DFT results

* CNH2(ads) → NH2(ads) + C(ads) on Ru(10-11): RPBE//rev-vdW-DF2 activation barrier from the adsorbed reactant 1.11 eV
* Ni(CH2CHCH2)2* dissociation into Ni(CH2CHCH2)* and CH2CHCH2* on the Al/Ni-terminated NiAl(110) surface: r2SCAN+rVV10//rev-vdW-DF2 (remark: the same calculation in rev-vdW-DF2 missed its lab check) activation barrier from the adsorbed reactant 0.22 eV, energy of the transition state relative to the gas-phase reactant -0.87 eV
* the reaction CH2CN* → CHCN* + H* on Mo(110): RPBE//rev-vdW-DF2 activation barrier from the adsorbed reactant 0.78 eV
* reaction H2* → 2 H* on Ir(111) precovered with 1.2 (MeCp) per nm², 1.61 nm² cell: r2SCAN+rVV10//rev-vdW-DF2 (remark: the same calculation in rev-vdW-DF2 missed its lab check on clean surfaces' barriers; a stray imaginary mode, so a lower structure may lie near; the saddle is mainly another motion than the bond's breaking) activation barrier from the adsorbed reactant 0.08 eV, reverse activation barrier from the separately adsorbed products 1.06 eV, energy of the transition state relative to the gas-phase reactant -0.01 eV
* NH3(ads) → NH2(ads) + H(ads) on acetylacetonate-covered Rh(111) (1.3 ligands/nm²), 1.57 nm² cell, acac: acetylacetonate: r2SCAN+rVV10//rev-vdW-DF2 (remark: the same calculation in rev-vdW-DF2 missed its lab check on clean surfaces' barriers; the slab's lower magnetic state isn't used) activation barrier from the adsorbed reactant 1.47 eV, reverse activation barrier from the separately adsorbed products 1.27 eV